{"formula": "Ge segregated at the Σ5 (310)[001] symmetric tilt grain boundary in bcc Mo", "case": "on the most open Mo site of the GB, 1 solute/0.78 nm²", "xc": "r²SCAN", "remark": "this method missed its lab check", "E_seg relative to a substitutional site in bulk Mo (negative if bound) [eV]": -0.38}
{"formula": "W at the coincidence-site interface formed by Mo(110) and 3C-SiC(111) with Si termination", "case": "area per solute 0.84 nm², supercell with 6:5 surface cells, rotation angle 19.5°, in-plane strains in SiC of 2.3% and 0.2%", "xc": "GGA-PBEsol", "remark": "not checked against measurements; an idealized interface, with no sites tried inside the SiC", "impurity segregation energy from substitutional solution in bulk molybdenum, energetically most favourable site (negative if bound) [eV]": 0.00}